## monoclinic HfO2 (P21/c), interstitial Hf, charge +3, spin 1/2, about C1 symmetry, nucleus: Hf with 7 O at 2.00 to 2.24 Å, 2.92 Å from the atom with the most spin
r2SCAN on HSE06 geometries results
remark: hardly checked against measurements for such a metal; the orbital term is left out, and may be large; the isotropic part lacks core polarization
¹⁷⁷Hf Fermi contact hyperfine interaction: -6.60 MHz
axial hyperfine constant b of hafnium-177 with A∥ = a + 2b: 1.17 MHz